Computed values

According to GGA-PBEsol, TiNbCo2Al10 (I4/mmm) has a ΔHf of -0.4 eV per atom. According to MACE-MPA-0 (machine-learned potential), Mg2OSc6 (Fm-3m, #225) has a ΔHf of -0.7 eV per atom. At the mBEEF level, CdAl4Sb4S (R3m) (remark: doubtful: it includes the strain energy of another functional's geometry) shows a ΔHf of -0.4 eV per atom. At the GGA-PBEsol level, ordered KRhSe1.5S0.5 (Cm, #8) shows a ΔHf of -0.8 eV per atom. At the r²SCAN level, In2O3Ti (Pnma, #62) shows a ΔHf of -2.1 eV per atom. At the HSE06 level, CrCuS3Sr (P21/m, #11) shows a ΔHf of -1.3 eV per atom. At the TM level, PdSc2Si2 (P4/mbm, #127) (remark: doubtful: it includes the strain energy of another functional's geometry) shows a ΔHf of -1.0 eV per atom. According to PET-OMAD-S (machine-learned potential), ordered Hf1.5Ti0.5BiP (P3m1, #156) has a ΔHf of -0.9 eV per atom. According to GGA-PBEsol, Fe16MnPd6V (Fmmm, #69) (remark: doubtful) has a ΔHf of 0.1 eV per atom. At the vdW-DF-cx level, Fe4Pd2Pt3 (C2/m, #12) (remark: doubtful: it includes the strain energy of another functional's geometry) shows a ΔHf of -0.1 eV per atom. At the vdW-DF3-opt1 level, HfPd2Si2 (I4/mmm, #139) (remark: doubtful: it includes the strain energy of another functional's geometry) shows a ΔHf of -0.7 eV per atom. At the r²SCAN level, Al3GaS6 (Cm) shows a ΔHf of -1.1 eV per atom.